Simulation summary

Task: estimate the r2SCAN result for Nb2Fe3Ge [P63/mmc].
Answer: partial DOS of Nb 4d states at EF per eV and Nb atom 1.16, partial DOS of Fe 3d states at EF per eV and Fe atom 0.65, partial DOS of Ge 4s states at EF per eV and Ge atom 0.016 and partial DOS of Ge 4p states at EF per eV and Ge atom 0.15

Q: What does r2SCAN give for tetragonal La₂Au₄Al₃Sn [P4̄m2, #115]?
A: The partial DOS of La 5d states at EF per eV and La atom is 0.95, the partial DOS of La 4f states at EF per eV and La atom is 0.11, the partial DOS of Au 5d states at EF per eV and Au atom is 0.11, the partial DOS of Al 3p states at EF per eV and Al atom is 0.44, the partial DOS of Sn 5s states at EF per eV and Sn atom is 0.060 and the partial DOS of Sn 5p states at EF per eV and Sn atom is 0.28.

Q: What does r2SCAN give for orthorhombic Ca₂CuP [Amm2, #38]?
A: The partial DOS of Ca 3d states at EF per eV and Ca atom is 0.28, the partial DOS of Cu 3d states at EF per eV and Cu atom is 0.046 and the partial DOS of P 3p states at EF per eV and P atom is 0.21.

Q: What does r2SCAN give for L12 MgAg₃ [Pm3̄m, #221]?
A: The partial DOS of Ag 4d states at EF per eV and Ag atom is 0.038.

Task: estimate the r2SCAN result for tetragonal ScGa₂Al [P4/mmm, #123].
Answer: partial DOS of Sc 3d states at EF per eV and Sc atom 0.55, partial DOS of Ga 4s states at EF per eV and Ga atom 0.091, partial DOS of Ga 4p states at EF per eV and Ga atom 0.20 and partial DOS of Al 3p states at EF per eV and Al atom 0.22

Q: What does r2SCAN give for tetragonal SrRuOsP₂ [I4̄m2, #119]?
A: The partial DOS of Sr 4d states at EF per eV and Sr atom is 0.14, the partial DOS of Ru 4d states at EF per eV and Ru atom is 0.46, the partial DOS of Os 5d states at EF per eV and Os atom is 0.42 and the partial DOS of P 3p states at EF per eV and P atom is 0.20.

Q: What does r2SCAN give for cubic TiNbCrIr [F4̄3m, #216]?
A: The partial DOS of Ti 3d states at EF per eV and Ti atom is 0.19, the partial DOS of Nb 4d states at EF per eV and Nb atom is 0.19, the partial DOS of Cr 3d states at EF per eV and Cr atom is 0.35 and the partial DOS of Ir 5d states at EF per eV and Ir atom is 0.079.

Task: estimate the r2SCAN result for monoclinic Y₃Cu₃Ga₈ [C2/m, #12].
Answer: partial DOS of Y 4d states at EF per eV and Y atom 0.67, partial DOS of Cu 3d states at EF per eV and Cu atom 0.13, partial DOS of Ga 4s states at EF per eV and Ga atom 0.049 and partial DOS of Ga 4p states at EF per eV and Ga atom 0.22

Q: What does r2SCAN give for orthorhombic Ba₃Fe₂Sn₇ [Cmmm, #65]?
A: The partial DOS of Ba 5d states at EF per eV and Ba atom is 0.36, the partial DOS of Fe 3d states at EF per eV and Fe atom is 0.93, the partial DOS of Sn 5s states at EF per eV and Sn atom is 0.061 and the partial DOS of Sn 5p states at EF per eV and Sn atom is 0.42.

Task: estimate the r2SCAN result for orthorhombic Fe₅Co₆Ge [Immm, #71].
Answer: partial DOS of Fe 3d states at EF per eV and Fe atom 0.27, partial DOS of Co 3d states at EF per eV and Co atom 0.12, partial DOS of Ge 4s states at EF per eV and Ge atom 0.038 and partial DOS of Ge 4p states at EF per eV and Ge atom 0.23

Q: What does r2SCAN give for orthorhombic Ba₁₂MgAu₅ [Immm, #71]?
A: The partial DOS of Ba 5d states at EF per eV and Ba atom is 0.95 and the partial DOS of Au 5d states at EF per eV and Au atom is 0.037.

Task: estimate the r2SCAN result for monoclinic Ni₂MnGa [C2/m, #12].
Answer: partial DOS of Ni 3d states at EF per eV and Ni atom 0.30, partial DOS of Mn 3d states at EF per eV and Mn atom 0.26, partial DOS of Ga 4s states at EF per eV and Ga atom 0.040 and partial DOS of Ga 4p states at EF per eV and Ga atom 0.26

Q: What does r2SCAN give for Sc4Mo2Si3C3 [C2/c]?
A: The partial DOS of Sc 3d states at EF per eV and Sc atom is 0.29, the partial DOS of Mo 4d states at EF per eV and Mo atom is 0.49, the partial DOS of Si 3p states at EF per eV and Si atom is 0.17 and the partial DOS of C 2p states at EF per eV and C atom is 0.068.

Task: estimate the r2SCAN result for tetragonal NiIr₂Pt [P4mm, #99].
Answer: partial DOS of Ni 3d states at EF per eV and Ni atom 0.97, partial DOS of Ir 5d states at EF per eV and Ir atom 0.94 and partial DOS of Pt 5d states at EF per eV and Pt atom 0.62

Task: estimate the r2SCAN result for Tm3Fe2Ge3 [Cmcm].
Answer: partial DOS of Tm 5d states at EF per eV and Tm atom 0.39, partial DOS of Fe 3d states at EF per eV and Fe atom 0.96, partial DOS of Ge 4s states at EF per eV and Ge atom 0.010 and partial DOS of Ge 4p states at EF per eV and Ge atom 0.11

Task: estimate the r2SCAN result for hexagonal LiV₂B₆ [P6/mmm, #191].
Answer: partial DOS of V 3d states at EF per eV and V atom 0.94 and partial DOS of B 2p states at EF per eV and B atom 0.10

Q: What does r2SCAN give for tetragonal La₂AgAu₄Ga₃ [P4̄m2, #115]?
A: The partial DOS of La 5d states at EF per eV and La atom is 0.89, the partial DOS of La 4f states at EF per eV and La atom is 0.097, the partial DOS of Ag 4d states at EF per eV and Ag atom is 0.070, the partial DOS of Au 5d states at EF per eV and Au atom is 0.10, the partial DOS of Ga 4s states at EF per eV and Ga atom is 0.041 and the partial DOS of Ga 4p states at EF per eV and Ga atom is 0.61.

Q: What does r2SCAN give for monoclinic Ba₆RhPdAg₂ [P2₁/c, #14]?
A: The partial DOS of Ba 5d states at EF per eV and Ba atom is 0.78, the partial DOS of Rh 4d states at EF per eV and Rh atom is 0.15, the partial DOS of Pd 4d states at EF per eV and Pd atom is 0.067 and the partial DOS of Ag 4d states at EF per eV and Ag atom is 0.017.

Q: What does r2SCAN give for orthorhombic Sr₂MgPd₂ [Fdd2, #43]?
A: The partial DOS of Sr 4d states at EF per eV and Sr atom is 0.45 and the partial DOS of Pd 4d states at EF per eV and Pd atom is 0.11.

Q: What does r2SCAN give for monoclinic Rh₃Cu [C2/m, #12]?
A: The partial DOS of Rh 4d states at EF per eV and Rh atom is 1.02 and the partial DOS of Cu 3d states at EF per eV and Cu atom is 0.36.

Q: What does r2SCAN give for monoclinic La₄IrPtAg₂ [P2/m, #10]?
A: The partial DOS of La 5d states at EF per eV and La atom is 0.85, the partial DOS of La 4f states at EF per eV and La atom is 0.099, the partial DOS of Ir 5d states at EF per eV and Ir atom is 0.083, the partial DOS of Pt 5d states at EF per eV and Pt atom is 0.058 and the partial DOS of Ag 4d states at EF per eV and Ag atom is 0.025.

Task: estimate the r2SCAN result for VNi4Pt4 [P1].
Answer: partial DOS of V 3d states at EF per eV and V atom 1.16, partial DOS of Ni 3d states at EF per eV and Ni atom 1.17 and partial DOS of Pt 5d states at EF per eV and Pt atom 0.53

Task: estimate the r²SCAN+U result for Cs3In2PuBr9 [C2/m].
Answer: partial DOS of In 5s states at EF per eV and In atom 0.64, partial DOS of In 5p states at EF per eV and In atom 0.12, partial DOS of Pu 6d states at EF per eV and Pu atom 0.074, partial DOS of Pu 5f states at EF per eV and Pu atom 0.17 and partial DOS of Br 4p states at EF per eV and Br atom 0.11

Q: What does r2SCAN give for rhombohedral Sr₂CaPd₂Pt₇ [R3̄m, #166]?
A: The partial DOS of Sr 4d states at EF per eV and Sr atom is 0.12, the partial DOS of Ca 3d states at EF per eV and Ca atom is 0.11, the partial DOS of Pd 4d states at EF per eV and Pd atom is 0.54 and the partial DOS of Pt 5d states at EF per eV and Pt atom is 0.62.